DFT results

Ni2Al3 (P-3m1), Ni randomly substituted for Al, 6.0 defects per 100 lattice sites, i.e. 10% of the Al sublattice; LDA on PBEsol geometries; N(E_F) 0.43 states/(eV atom)
zirconium nitride (ZrN) (Fm-3m), freestanding [111]-oriented nanowire, 0.44 nm in diameter,, 10 atoms per unit cell, composition Zr5N5; RPBE on rescaled r2SCAN geometries; broadened density of states at the Fermi level (E_F in the band gap) 0.0047 states/(eV atom)
WSi2 (I4/mmm), free-standing 1.65 nm diameter [100] nanowire, 51 atoms per repeat, as W17Si34; r²SCAN (remark: magnetic here, unlike the bulk, perhaps spuriously; functionals differ widely on its moments); N(E_F) 0.385 states/(eV atom)
copper (Cu) (Fm-3m), freestanding [110]-oriented nanowire, 0.48 nm in diameter,, 4 atoms per unit cell; PBEsol on rescaled r2SCAN geometries; N(E_F) 0.278 states/(eV atom)
PtAl (P213), freestanding [111]-oriented nanowire, 0.75 nm in diameter,, 26 atoms per unit cell, composition Al13Pt13; PBEsol + non-self-consistent spin-orbit coupling on rescaled r2SCAN geometries (remark: partly reconstructed from the ideal cut); N(E_F) 0.400 states/(eV atom)
NiAl (Pm-3m), randomly placed interstitial O atoms, 2.8 per 100 lattice sites; r2SCAN on PBEsol geometries (remark: not fully relaxed); N(E_F) 0.38 states/(eV atom)
tantalum arsenide (TaAs) (I41md), freestanding [100]-oriented nanowire, 0.44 nm in diameter,, 3 atoms per unit cell, composition TaAs2; RPBE on rescaled r2SCAN geometries (remark: the relaxation wasn't fully converged); N(E_F) 0.710 states/(eV atom)
MoP (P-6m2), free-standing 1.11 nm thick (0001) film, 7 atomic layers, both faces Mo-terminated, with 5.5 F atoms/nm² adsorbed in an ordered layer on the top face; r²SCAN (remark: magnetic here, unlike the bulk, perhaps spuriously; functionals differ widely on its moments); density of states at the Fermi energy per conductor atom 0.674 states/(eV atom)
ruthenium (Ru) (P63/mmc), free-standing (0001) slab, 0.64 nm thick,, 3 atomic planes, ordered array of 7.9 O adatoms per nm² on the upper surface; PBEsol on rescaled r2SCAN geometries; density of states at the Fermi energy per conductor atom 1.02 states/(eV atom)
scandium monosilicide (ScSi) (Cmcm), Si randomly substituted for Sc, 6.2 defects per 100 lattice sites, i.e. 12% of the Sc sublattice; GGA-PBEsol (remark: many defects may have changed form on relaxing); N(E_F) 0.53 states/(eV atom)
osmium (Os) (P63/mmc), free-standing (11-20) slab, 1.1 nm thick,, 8 ML thick; PBEsol + non-self-consistent spin-orbit coupling on rescaled r2SCAN geometries (remark: the relaxation wasn't fully converged; functionals differ widely on its moments); N(E_F) 1.00 states/(eV atom)
hafnium nitride (HfN) (Fm-3m), O randomly substituted for N, 5.8 defects per 100 lattice sites, i.e. 12% of the N sublattice; LDA on PBEsol geometries; N(E_F) 0.30 states/(eV atom)
ruthenium aluminide (RuAl) (Pm-3m), free-standing (110) slab, 1.05 nm thick,, 5 atomic planes, ordered array of 7.9 F adatoms per nm² on the upper surface; RPBE on rescaled r2SCAN geometries (remark: functionals differ widely on its moments); density of states at the Fermi energy per conductor atom 1.09 states/(eV atom)
molybdenum (Mo) (Im-3m), free-standing (111) slab, 0.73 nm thick,, 8 ML thick; r²SCAN; N(E_F) 0.950 states/(eV atom)
niobium arsenide (NbAs) (I41md), free-standing (001) slab, 1.77 nm thick,, 12 atomic layers thick, inequivalent surfaces, Nb-terminated top covered by an ordered oxygen overlayer at 8.3 atoms nm⁻²; r²SCAN; density of states at the Fermi energy per conductor atom 0.207 states/(eV atom)
ditantalum nitride (Ta2N) (P-3m1), Mo randomly substituted for Ta, 12.1 defects per 100 lattice sites, i.e. 18% of the Ta sublattice; r2SCAN on PBEsol geometries (remark: a cell changed shape, which a film might not allow); N(E_F) 0.44 states/(eV atom)
copper dialuminide (CuAl2) (I4/mcm), Cu randomly substituted for Al, 6.2 defects per 100 lattice sites, i.e. 9% of the Al sublattice; r2SCAN on PBEsol geometries; N(E_F) 0.35 states/(eV atom)
amorphous Ta45Si30N25, melt-quenched; r2SCAN on PBEsol geometries (remark: a learned potential made the glass); electronic density of states at the Fermi energy 0.37 states/(eV atom)
niobium phosphide (NbP) (I41md), free-standing (112) slab, 0.66 nm thick,, 6 atomic planes, top and bottom surfaces differ, upper one terminated by Nb; PBEsol + non-self-consistent spin-orbit coupling on rescaled r2SCAN geometries (remark: functionals differ widely on its moments); N(E_F) 1.06 states/(eV atom)
scandium trialuminide (Al3Sc) (Pm-3m), O atoms randomly occupying interstitial sites, c = 12.0/100 per lattice site; r2SCAN on PBEsol geometries; N(E_F) 0.34 states/(eV atom)
rhodium metal (Rh) (Fm-3m), freestanding [110]-oriented nanowire, 0.63 nm in diameter,, 6 atoms per unit cell; RPBE on rescaled r2SCAN geometries (remark: functionals differ widely on its moments); N(E_F) 2.26 states/(eV atom)
titanium nitride (TiN) (Fm-3m), freestanding [110]-oriented nanowire, 0.75 nm in diameter,, 14 atoms per unit cell, composition Ti7N7; r²SCAN (remark: magnetic here, unlike the bulk, perhaps spuriously); N(E_F) 0.179 states/(eV atom)
iridium (Ir) (Fm-3m), free-standing (111) slab, 1.33 nm thick,, 6 ML thick; PBEsol on rescaled r2SCAN geometries; N(E_F) 1.12 states/(eV atom)
structurally amorphous Zr4Al3, amorphized by a melt-quench cycle; GGA-PBEsol (remark: a learned potential made the glass); electronic density of states at the Fermi energy 0.83 states/(eV atom); energy above the P6/mmm crystal 0.219 eV/atom